First-principles data

formula, space group, method, remark, result
K4AuI2Cl, P2/m, WC, doubtful: it includes the strain energy of another functional's geometry, total energy with respect to the P-1-ordered phase -7.040 meV atom⁻¹
In2AlBN4, P-6m2, DFT-PBEsol, -, density of states N(E) averaged over approximately EF ± 0.2 eV 0.054 states/eV per atom